{"compound": "gaseous tris(diethylamido)gallium (Ga(NEt2)3)", "system": "Ga atom (bonded to 3 N), isolated molecular species", "method": "r²SCAN+rVV10", "interatomic distance between bonded Ga and N atoms [Å]": 1.83}